Calculated properties

the CH₃N(CH₂)CHC(CH₂)O adsorbate on Cu(111) was studied in rev-vdW-DF2, where its q_Bader(ads) equals -0.52 e, its ΔΦ_ads at an area of 0.9 nm² per adsorbate equals -1.01 eV and its highest-frequency harmonic mode of the adsorbate equals 3105 cm^-1.

the gas-phase reaction SnEt2 → SnEt + Et was studied in a collision-limit estimate on PBE0-D3(BJ) (remark: not checked against measurements), where its log10(k∞,max/s⁻¹) at 200 °C equals -2.9, its log10(k∞,max/s⁻¹) at 300 °C equals 1.0 and its log10(k∞,max/s⁻¹) at 400 °C equals 3.8.

(Zn, Ge)-codoped w-AlN with Zn on 4.17% and Ge on 4.17% of cation sites (stress-free, one quasi-random Al44Zn2Ge2N48 cell) was studied in DFT (PBEsol) (remark: the same calculation in r2SCAN+rVV10 missed its lab check), where its squared thickness-mode coupling factor k_t² equals 6.7 %.

Within r²SCAN-D4//ωB97X-D3(BJ), the gas-phase ion-pair formation e⁻ + HfEtCl → HfEt⁺ (rearranged) + Cl⁻ + e⁻ (remark: not checked against measurements; the spin-orbit correction may lower a closed shell slightly too much) is found to have a thermochemical threshold at 0 K of 7.94 eV.

Within HSE06 on r²SCAN geometries, an O atom (bonded to 3 In at 2.05 to 2.15 Å) in amorphous 10:1:1 indium-gallium-zinc oxide (defect-free, quenched sample 1) (remark: such values missed their lab check; a learned potential made the glass) is found to have a C_Q(¹⁷O) of 3.73 MHz.

Within DFT (LDA), t-HfO₂ (space group P42/nmc) co-doped with 6.25% Al and 3.12% Ce on cation sites plus 1.56% compensating V_O per O site (stress-free, one quasi-random Hf29Al2CeO63 cell) (remark: not checked against measurements; the tetragonal cell is distorted, and is tetragonal only on average) is found to have a one third of the trace of the optical dielectric tensor of 5.13.

Within transition-state theory on CCSD(T)//PBE0-D3(BJ), the gas-phase reaction MoCl6 + H2O → MoCl5(OH) + HCl (remark: not checked against measurements; the barrier from the reactants' complex may be much higher) is found to have a log10 k_eff (s⁻¹) per molecule at 100 Pa co-reactant pressure and 200 °C of -5.0, a log10 k_eff (s⁻¹) per molecule at 100 Pa co-reactant pressure and 300 °C of -3.5 and a log10 k_eff (s⁻¹) per molecule at 100 Pa co-reactant pressure and 400 °C of -2.4.

Zn/Nb co-doped rocksalt GaN with 4.17% Zn and 2.08% Nb on the cation sites (stress-free, one quasi-random Ga45Zn2NbN48 cell) was studied in HSE06 on r²SCAN+rVV10 geometries (remark: the same calculation in r2SCAN+rVV10 missed its lab check), where its relative energy (wurtzite phase = 0) equals 895.0 meV per formula unit.

The reaction O-H* + Ti(NMe2)4 → O-Ti(NMe2)3* + HNMe2 (Ti(NMe2)4 = tetrakis(dimethylamido)titanium) at a full inhibitor layer of bis(dimethylamino)dimethylsilane (bound by SiMe2(NMe2)2 + H* → SiC4H12N* + C2H7N; 2.1 per nm²) on non-crystalline SiO₂ with 4.1 surface OH groups per square nanometer (1.45 nm² cell) was studied in ωB97M-V//r²SCAN+rVV10 (remark: not checked against measurements; one patch of a glass that a learned potential made; the slab has a lower form), where its reaction energy from the separated reactants to the adsorbed products equals -0.98 eV and its overall reaction energy, separated reactants to separated products equals -0.83 eV.

Within r²SCAN+rVV10, the reaction O-[C3H9Si]* + Ru(EtCp)2 → O-Ru(EtCp)* + [C3H9Si]EtCp (Ru(EtCp)2 = bis(ethylcyclopentadienyl)ruthenium) at a full inhibitor layer of (dimethylamino)trimethylsilane (bound by SiMe3(NMe2) + H* → SiC3H9* + C2H7N; 3.4 per nm²), less one molecule per cell, on amorphous InGaZnO4 with 6.9 OH per nm² (1.16 nm² cell) (remark: not checked against measurements; from a constrained structure, not a true saddle; one patch of a glass that a learned potential made; the slab has a lower form) is found to have a transition-state energy relative to the separated reactants of 5.26 eV and an activation barrier from the adsorbed state of 5.99 eV.

Within ωB97M-V//r²SCAN+rVV10, Cr(CO)6 adsorbed on Si0.5Ge0.5(100)-(2×1), with one H on each dimer atom (coverage 0.82 per nm², intact) (remark: not checked against measurements; one random arrangement of the alloy) is found to have a binding energy to the surface (negative if bound) of -0.50 eV.

Decohesion at a (101̄0) layer of interstitial hydrogen atoms in AlN (P6₃mc, No. 186) (wurtzite structure, 3.24 H per nm² or 1 per 2 primitive cells of the plane, neutral cell, cut between atomic planes 1.79 Å apart, with Al and N outermost on both sides) was studied in DFT (r2SCAN), where its maximum local magnetic moment at large rigid separation equals 0.19 μB.

Within binary-encounter-Bethe (BEB) theory on Hartree-Fock orbitals with an ωB97M-V threshold, gaseous GeMe3(OiPr) (name: isopropoxytrimethylgermane) (remark: not checked against measurements) is found to have a 70 eV total electron ionisation (EI) cross-section of 21.2 Å², a 100 eV total electron ionisation (EI) cross-section of 20.8 Å², a 200 eV total electron ionisation (EI) cross-section of 16.5 Å², a 500 eV total electron ionisation (EI) cross-section of 9.66 Å² and a 1000 eV total electron ionisation (EI) cross-section of 5.85 Å².

Within harmonic transition-state theory on r²SCAN+rVV10//rev-vdW-DF2, the reaction HCO* → CO* + H* on Si-terminated NiSi2(111) (remark: the same calculation in rev-vdW-DF2 missed its lab check on barriers) is found to have a log10 of the forward rate coefficient in s⁻¹ at 200 °C of 5.7, a log10 of the forward rate coefficient in s⁻¹ at 300 °C of 7.3, a log10 of the forward rate coefficient in s⁻¹ at 400 °C of 8.4 and a log10 of the backward rate constant in site⁻¹ s⁻¹ at 300 °C and unit coverages of 8.6.

Within HSE06 ΔSCF, an N atom (bonded to 3 Al at 1.77 to 1.82 Å; 0.2 Å from the defect's centre; 1.0 Å into the amorphous Al2O3 from the interface at the N face (000-1) of Al0.25Ga0.75N) at an O vacancy (charge 0; 1.1 Å into the amorphous Al2O3 from the interface at the N face (000-1) of Al0.25Ga0.75N) in a stack of Al₂O₃/Al₀.₂₅Ga₀.₇₅N(0001) (remark: atoms' shifts narrowly missed their lab check; one small model of the interface; the glass has partly ordered; atoms move off their sites; includes this model's interface dipole) is found to have a N 1s BE shift (reference: mean line position inside defect-free Al₀.₂₅Ga₀.₇₅N) of -1.62 eV.

Within rev-vdW-DF2, Pt_Si in NiSi(111) (Ni/Si-terminated, site depth 0.3 Å) (axes b < a < c) (remark: this method missed its lab check on pure metals) is found to have an E_sub (Pt replacing Si, solid Pt and Si as references) of 0.68 eV and a segregation energy ΔE_seg referenced to a like site 4.9 Å beneath the surface (negative values favour this site) of -0.72 eV.

An In atom (bonded to 5 O; 2.72 Å from the defect) at interstitial H (charge +1; as a hydroxyl; nearest metals Ga at 2.4 Å, In at 2.7 Å, In at 2.7 Å, Ga at 2.9 Å and Ga at 3.1 Å) in amorphous 4:1:1 indium-gallium-zinc oxide was studied in DFT (r2SCAN) (remark: not checked against measurements; a learned potential made the glass; without the cell's charged background, about 0.2 eV higher per unit of positive charge; with the core hole its sign may differ), where its In 1s BE shift (initial state only) vs. mean In BE of the defect-free film equals 0.25 eV and its In 1s binding energy shift in the initial-state approximation, relative to the same atom without the defect equals 0.40 eV.

The reaction CH3* + H* → CH4(g) (recombinative desorption) at two neighbouring top atoms (Sc-CH3 and Ga-H) on H-precovered GaN(0001), reaction site excepted (H on three top atoms in four, 1.05 nm² cell) was studied in rev-vdW-DF2//r²SCAN+rVV10 (remark: r2SCAN+rVV10 missed its lab check on barriers), where its forward reaction barrier, E_a,fwd equals 1.16 eV.

C_O–V_O in α-Al₂O₃ (in its lowest form at each charge) was studied in DFT (r2SCAN) (remark: its two charges lie on unlike sites or axes; not checked against measurements), where its (2+/+) defect level above the top of the valence band equals 1.93 eV, its pressure coefficient of ε(+2/+1) − E_V equals 19 meV/GPa and its d[E_C − ε(+2/+1)]/dP equals 31 meV/GPa.

the gas-phase dissociative electron attachment e⁻ + Ir(EtCp)(CO) → Ir(CO)⁻ + EtCp was studied in PBE0-D3(BJ)//ωB97X-D3(BJ) (remark: not checked against measurements; a ground state's spin is unsure), where its thermochemical threshold at 0 K equals 2.05 eV.

A Ga atom (neighbours O at 1.87, 1.93, 1.97 and 2.01 Å; nearest metal Ga at 2.96 Å; 1.94 Å from the defect) with the most spin in its sphere at an O vacancy (charge +1; the missing O was bonded to 3 Ga; nearest metals Ga at 1.9 Å, Ga at 2.1 Å, Ga at 2.2 Å, Zn at 2.9 Å and Ga at 3.0 Å) in amorphous Ga-Zn oxide (Ga:Zn = 5:1) was studied in HSE06 on r²SCAN geometries (remark: a learned potential made the glass; it may ionize in a larger cell; this form is never the stable one in HSE06), where its s-projected atomic spin population (PAW sphere) equals 0.097 electrons, its p component of the local spin magnetization in the PAW sphere equals 0.057 electrons and its l = 2 spin population in the atom's PAW augmentation sphere equals 0.010 electrons.

Ru solute in WN (Pm3̄m, No. 221) (rich limits set by the pure elements or spontaneous vacancies, ignoring other compounds) was studied in RPBE on r²SCAN geometries (remark: not checked against measurements; this route is in doubt), where its W-rich equilibrium activation enthalpy of interstitial diffusion, with its most stable site as the zero of energy equals 5.34 eV and its N-rich equilibrium activation enthalpy of interstitial diffusion, with its most stable site as the zero of energy equals 5.81 eV.

Within PBE0-D4//rev-vdW-DF2, the sublimation Ga2(OSiMe3)2H4(s) → Ga2(OSiMe3)2H4(g) (molecular crystal, space group C2/c, 2 formula units per primitive cell, hypothetical packing copied from the Al analogue) (remark: the same calculation in rev-vdW-DF2 missed its lab check on differences between like compounds) is found to have a magnitude of the static lattice energy (vibrations neglected) of 94.8 kJ mol⁻¹, a subl. enthalpy (298 K, ΔE_static − 2RT approximation) of 89.8 kJ mol⁻¹ and a D4 dispersion contribution to the static sublimation energy of 113.2 kJ mol⁻¹.

NO adsorbed on Al-terminated γ-TiAl(110) was studied in detailed balance with unit sticking on optB88-vdW//rev-vdW-DF2 (remark: the same calculation in rev-vdW-DF2 missed its lab check on binding energies), where its log10 of the desorption rate constant in s⁻¹ at 200 °C equals -24.3, its log10 of the desorption rate constant in s⁻¹ at 300 °C equals -17.1 and its log10 of the desorption rate constant in s⁻¹ at 400 °C equals -12.0.